First-principles data

1. In3AlP2Sb2 (Fmm2), neutral Sb vacancy, 32-atom cell, from the pure elements: PBEsol defect formation energy 1.92 eV